With r2SCAN+rVV10, we obtain for PdSiSe$_{3}$ (space group C2/m, #12) a magnetic moment of 0.0 μB/atom.
With DFT-r2SCAN, we obtain for interstitial Br in ε-Cu$_{3}$Sn (space group Pmmn, #59) a relaxation volume of one Br interstitial of 45.8 Å^3 and a ΔM$_{tot}$ of the cell on adding one Br atom of 0.00 μB.